{"formula": "triclinic IrSi3P2", "sg": "P1", "xc": "HSE06 hybrid DFT", "calculated smallest direct gap [eV]": 1.64, "calculated band gap with SOC [eV]": 1.08, "calculated spin-orbit-corrected direct band-gap energy [eV]": 1.51}
{"formula": "orthorhombic ScRuCuZn", "sg": "Pmmm", "xc": "r2SCAN meta-GGA", "C44 [GPa]": 83.3, "C55 [GPa]": 97.2, "C66 [GPa]": 67.2}